Calculated properties

| Crystal | Symmetry | System | Method | Surface energy per unit area [J/m²] |
|---|---|---|---|---|
| GdPdTl | #189 | (10-10) surface, 13.3 Å thin film | DFT-PBEsol | 1.25 |